Computed values

## elemental silicon-I, Au_Si-In_Si, charge +1, spin 1/2, about Cs symmetry, nucleus: Si with 4 Si at 2.35 to 2.36 Å, 3.76 Å from the atom with the most spin
DFT-HSE06 results
remark: the isotropic part lacks core polarization
²⁹Si isotropic hf coupling (Axx + Ayy + Azz)/3: -9.74 MHz
b(²⁹Si) (A∥ = a + 2b): -3.29 MHz

## Al/Cu-terminated θ-CuAl2(101) slab with adsorbed N(CH3)2, slab area 1.41 × 10⁻¹⁴ cm² per cell
rev-vdW-DF2 results
remark: not checked against measurements; the surface itself rearranges; may be far too high, as forms that rebuild the surface were set aside
average formation energy per adsorbate at a coverage of 6.4 nm⁻², relative to gas-phase CH4, NH3 and H2: 1.78 eV

## WSe2/Ga2Se3 heterobilayer with polar α-In2Se3-type Ga2Se3, √3×√3 polar layer rotated 30° and strained to the 2×2 WSe2 lattice, octahedrally coordinated side toward the overlayer, polarization away from it
optB86b-vdW results
remark: not checked against measurements
out-of-plane electrostatic potential difference Δφ, vacuum above minus below: -0.986 V

## Si dangling bond backed by two C and one N near the nitrided SiO2/4H-SiC(11-20) interface, 0.6 Å into the 4H-SiC from interface 1, total charge 0, reaction: Si• + H2O → Si-OH + H
HISS + transition-state theory with a kT/h prefactor results
remark: one path at one site in one model; the bonds that change differ from those named; the reactants have a lower arrangement; not checked against measurements
lg(kf/s⁻¹), ZPE-corrected, at 125 °C: 3.9
lg(kf/s⁻¹), ZPE-corrected, at 400 °C: 7.8

## clean Cu(111) surface after addition of 13.7 O/nm², recoil ejection of Cu from the surface, Cu launched straight out along the surface normal, 4×Cu-Cu + 2×Cu-O bonds, 0.93 Å under the highest atom, A = 0.66 nm², T = 0 K
r2SCAN molecular dynamics results
remark: this method missed its lab check on differences between elements' cohesive energies; it probably has to squeeze past another atom
recoil energy threshold: 7.77 eV
ratio of the recoil energy threshold to the removal energy with atoms held fixed: 1.59

## Al3YN4 (space group Cm, no. 8), point defect Pt_Al, ordered compound, not a random alloy, Wyckoff site 2a, 4 × N at d_avg = 1.95 Å
r2SCAN with HSE06 band edges results
remark: spin-orbit coupling matters here, and is left out; less sure for a partly filled d or f shell; an unsure finite-size correction; the host's gap may be too narrow
(+3/+2) triple donor level above the valence band: 0.65 eV
(+3/+2) triple donor level below the conduction band: 3.06 eV

## hydroxylated α-Al2O3(0001), with 15.3 bridging OH per nm², reaction O-H* + Nb(OEt)5 → O-Nb(OEt)4* + EtOH (first ligand exchange), 1.37 nm² cell
rev-vdW-DF2//r2SCAN+rVV10 results
remark: r2SCAN+rVV10 missed its lab check on barriers
Ea (from the adsorbed state): 0.45 eV
energy of the activated complex with the isolated reactants taken as zero: -1.37 eV
reverse energy barrier from the product state before desorption: 0.48 eV

## β-Ga2O3(010) covered by 2.9 terminal F and 8.7 bridging F atoms per nm², etch step HCl(g) → Cl (on 1 Ga) + H (on 1 O) (HCl splitting its H-Cl bond, starting over Ga and O), simulation box with 1.37 nm² in-plane area
HSE06-D3(BJ)//r2SCAN+rVV10 results
remark: not checked against measurements; the surface is metastable, as it has a lower form
reactant adsorption energy (negative if bound): -0.62 eV
reaction energy from separated reactants to product: -0.64 eV
energy of the same dissociation relative to the separated reactants, product in its lowest-energy structure found even if bonded otherwise than in the equation: -1.03 eV

## reaction Hf(CH3O)(MeCp)2(NH)* → Hf(CH3OH)(MeCp)2N* on Hf/N-terminated HfN(100)
rev-vdW-DF2 results
remark: this method missed its lab check
barrier height from the adsorbed reactant to the transition state: 2.51 eV

## the reaction Rh(C2H4)2(acac)* → Rh(C2H4)2* + acac* on Rh(111) precovered with 1.3 acac per nm², 1.57 nm² cell, acac: acetylacetonate
harmonic transition-state theory on RPBE//rev-vdW-DF2 results
remark: may be too fast, as any rise to the separated fragments isn't counted; the reactant is unbound in this method, so this means little
base-10 logarithm of the forward reaction rate constant in s⁻¹ at 200 °C: 7.7
base-10 logarithm of the forward reaction rate constant in s⁻¹ at 300 °C: 8.6
base-10 logarithm of the forward reaction rate constant in s⁻¹ at 400 °C: 9.3

## C on O's site with added H near the interface of amorphous Al2O3 on amorphous InGaZn4O7, 1.9 Å into the amorphous InGaZn4O7 from interface 1
HISS results
remark: one site in one model; includes a wider rearrangement of the stack; the passivant doesn't stay bonded at the defect; not checked against measurements
Eb(H) at constant q = +4 (vs. free H atom, Eb > 0 means bound): 1.39 eV
Eb(H) at constant q = 0 (vs. free H atom, Eb > 0 means bound): 3.84 eV

## OH-terminated m-ZrO2(-111) (4.5 bridging OH nm⁻²), F atom (bonded to Zr of the surface) of reacted CF2 (split into CHFO (with OH from the slab, on Zr) and F (on Zr)), θ = 0.75 nm⁻²
HSE06 ΔSCF on r2SCAN+rVV10 geometries results
remark: not checked against measurements; other products may be lower
F 1s core-level shift (CLS) from the line of F bound to C in gas-phase CF2: -7.10 eV